First-principles data

InBrCl2 (P1); r2SCAN+D4; mixing energy relative to InCl$_{3}$ and InBr$_{3}$ in the C2/m structure 2.507 meV atom⁻¹